Simulation summary

dissociation of adsorbed BHOC(CH₃)(CHC(CH₃)(O)) into adsorbed BOC(CH₃)(CHC(CH₃)(O)) and an adsorbed H atom on the (0001) surface of Ru
functional: harmonic transition-state theory on r²SCAN+rVV10//rev-vdW-DF2
remark: the same calculation in rev-vdW-DF2 missed its lab check on barriers
log10 of the forward rate constant in s⁻¹ at 200 °C: 10.2
log10 of the forward rate constant in s⁻¹ at 300 °C: 10.7
log10 of the forward rate constant in s⁻¹ at 400 °C: 11.1
log₁₀(k_−1/s⁻¹), reverse step, per site with θ = 1 for each reacting adsorbate, T = 300 °C: 10.5